Simulation summary

amorphous gallium zinc oxide with an atomic Ga:Zn ratio of 1:1, Ga atom (bonded to 4 O at 1.84 to 1.89 Å) (the lower in coupling of 2 such), quenched, defect-free, sample ID 2 by HSE06 on r2SCAN geometries (remark: such values missed their lab check; a learned potential made the glass) => quadrupole interaction constant C_Q of the ⁷¹Ga nucleus -17.3 MHz
Pd–Ag pair (neutral atoms, isolated), lowest-lying state found, measured from the free-atom dissociation limit by scalar-relativistic ωB97M-V (remark: not checked against measurements) => interaction energy at a separation of 0.8 Å 586.5 eV, interaction energy at a separation of 0.9 Å 357.8 eV, interaction energy at a separation of 1 Å 228.7 eV, interaction energy at a separation of 1.1 Å 148.3 eV, interaction energy at a separation of 1.2 Å 97.30 eV, interaction energy at a separation of 1.3 Å 63.26 eV